When In replacing Hf near the interface of an amorphous HfO2 layer on amorphous In3GaZn2O8 (z = 5.6 Å into a-HfO2 (z = 0 at interface 2), bonding neighbors: 6 O) is calculated with DFT-HSE06 (remark: one site in one model; involves a charge at which the stack's own anions bond to each other; this method missed its lab check), the defect effective U parameter centered on charge state 0 is -0.39 eV.
When a defect pair of a Ta atom occupying a Zr lattice site and H in an interstitial position in monoclinic ZrO2 (charge 0, atom: O with 1 Ta at 1.96 Å and 2 Zr at 2.11 to 2.22 Å, 2.0 Å from the defect) is calculated with PBEsol ΔSCF on r2SCAN geometries (remark: such values missed their lab check), the oxygen 1s core-electron binding energy minus its value at the same site in the defect-free lattice is 0.33 eV and the O 1s core-level binding energy shift relative to the average over O sites in the perfect crystal is 0.11 eV.